Within optB88-vdW, orthorhombic ordered Zn$_{0.75}$Cd$_{0.25}$Te$_{0.5}$Se$_{0.5}$ [Cmm2, #35] is found to have a harmonic mean of the directional hole effective masses of 0.172 m_0.
Pd substituting for Ni in TiNiCu [I4mm] (1 in 9) was studied in PBE (remark: doubtful: it includes the strain energy of another functional's geometry), where its substitution energy equals -0.19 eV.
Within PBE, rhombohedral ordered In$_{0.8}$Al$_{0.2}$P$_{0.6}$As$_{0.4}$(11-20) [R3m, #160] (4.2 Å film) is found to have a theoretical minimum direct band gap of 1.846 eV.
t-HfO$_{2}$(101) (11.7 Å film) was studied in PBEsol, where its mean distance to the closest neighbouring atom equals 2.075 Å, its extent of the slab's atomic coordinates along the surface normal equals 10.38 Å and its separation of the closest pair of atoms equals 2.052 Å.
Within HSE06@PBE, monoclinic ordered Ge$_{0.5}$Si$_{0.5}$O$_{2}$(010) [Pc, #7] (21.2 Å film) is found to have an electron affinity (EA) of 4.51 eV.
Within SevenNet-0 (machine-learned potential), the (11-20) surface of AuFeSe2 [R3m] (4.1 Å film) is found to have a surface energy of 0.13 J/m2.
Within r2SCAN, monoclinic Sr$_{2}$CaMgC$_{4}$O$_{12}$ [Pm, #6] is found to have a V/N of 11.7 Å³ per atom.
orthorhombic IrWO$_{5}$(010) [Amm2, #38] (3.9 Å film) was studied in PBEsol, where its surface energy equals 0.58 J/m2.
A gallium-on-aluminum substitution (next to 9 Al and 3 Mo) in rhombohedral MoAl$_{5}$ [R-3c, #167] (10% Ga) was studied in AM05, where its density of states within about 0.4 eV of the Fermi energy equals 0.252 states/eV per atom.
Within r2SCAN, the (10-10) surface of In2AlP3 [P-3m1] (6.6 Å film) is found to have an electron affinity (EA) of 4.17 eV.
dhcp Co(0001) (4.0 Å film) was studied in PBEsol, where its magnetic moment equals 1.65 μB/atom.
Within PET-OMat-S (machine-learned potential), hexagonal Fe$_{6}$As$_{2}$P [P-6, #174] is found to have a Hill shear modulus of 53.65 GPa, an E$_{VRH}$ of 144.7 GPa, a maximum zone-centre phonon frequency ω$_{max}$ of the modelled cell of 388.5 cm⁻¹ and a mixing enthalpy with respect to P-62m Fe$_{2}$P and P-62m Fe$_{2}$As of 13.39 meV per atom.
cubic Ba$_{2}$SbVO$_{6}$ [Fm-3m, #225] was studied in PET-OMat-S (machine-learned potential), where its V/N equals 13.9 Å³ per atom.
A neutral carbon self-interstitial in triclinic Zr$_{8}$CN$_{7}$ [P-1, #2] (32-atom cell, from the pure elements) was studied in PBE, where its defect formation enthalpy ΔH$_{f}$ equals 4.39 eV.
WPdGe [P-62m] was studied in PET-OMat-S (machine-learned potential), where its stiffness matrix element C44 equals 93.16 GPa.
Within HSE06@PBE, trigonal K$_{6}$SO$_{5}$ [P31m, #157] is found to have a theoretical energy gap of 3.34 eV.